| crystal | space group | functional | slope of ln(magnetic moment) vs. ln(volume) | K [GPa] |
|---|---|---|---|---|
| half-Heusler MnIrSb | F-43m | r2SCAN meta-GGA | 0.65 | 137 |
| BaFeGa3 | Pm-3m | r2SCAN meta-GGA | 1.90 | 61.8 |
| Zr2CoPt | Amm2, no. 38 | r2SCAN meta-GGA | 3.11 | 151 |
| Sr4LaCo5O15 | C2, no. 5 | r2SCAN+U | 0.42 | 144 |
| V2Ni2Ga | Cmmm, no. 65 | r2SCAN meta-GGA | 5.53 | 166 |
| CoNiIr | Imm2, no. 44 | r2SCAN meta-GGA | 1.54 | 240 |
| AgPdF5 | Immm | r2SCAN meta-GGA | -0.21 | 70.4 |
| ordered Hf0.8Zr0.2Co | P4/mmm, no. 123 | r2SCAN meta-GGA | 1.67 | 146 |
| MnTi4S8 | C2/m, no. 12 | r2SCAN meta-GGA | 1.58 | 48.9 |
| Co3ZnAl2 | P4/mmm, no. 123 | r2SCAN meta-GGA | 11.6 | 145 |
| Hf4FeCo | I422, no. 97 | r2SCAN meta-GGA | 6.87 | 128 |
| Sc3Mn3Al7Si5 | P6_3/mmc, no. 194 | r2SCAN meta-GGA | 9.71 | 125 |
| EuCo2Ga3 | Cmcm, no. 63 | r2SCAN meta-GGA | 0.43 | 92.4 |
| CaHf2F11 | Ibam, no. 72 | r2SCAN meta-GGA | 0.04 | 59.3 |
| Y6RhSn2 | P-62m | r2SCAN meta-GGA | -0.23 | 63.4 |
| Ti4CoZn | P4/mmm | r2SCAN meta-GGA | 2.09 | 129 |